{"formula": "aluminum", "sg": "Fm-3m", "case": "(111) cleavage through a layer of substitutional Zn on Al sites, Zn areal density 3.63 nm⁻², i.e. 1 per 4 in-plane primitive cells, uncharged cell, interlayer spacing 2.30 Å at the cut", "xc": "r2SCAN", "energy per unit area to pull the two half-crystals rigidly apart by 0.25 Å [J/m^2]": 0.161, "energy per unit area to pull the two half-crystals rigidly apart by 0.45 Å [J/m^2]": 0.408, "energy per unit area to pull the two half-crystals rigidly apart by 0.49 Å [J/m^2]": 0.461, "energy per unit area to pull the two half-crystals rigidly apart by 0.65 Å [J/m^2]": 0.669, "energy per unit area to pull the two half-crystals rigidly apart by 0.9 Å [J/m^2]": 0.954, "energy per unit area to pull the two half-crystals rigidly apart by 1.4 Å [J/m^2]": 1.346}
{"formula": "copper", "sg": "Fm-3m", "case": "(111) cleavage through a layer of substitutional Hf on Cu sites, Hf areal density 4.52 nm⁻², i.e. 1 per 4 in-plane primitive cells, uncharged cell, interlayer spacing 2.06 Å at the cut", "xc": "r2SCAN", "energy per unit area to pull the two half-crystals rigidly apart by 2.2 Å [J/m^2]": 2.707, "unrelaxed W_sep at large separation [J/m^2]": 2.956}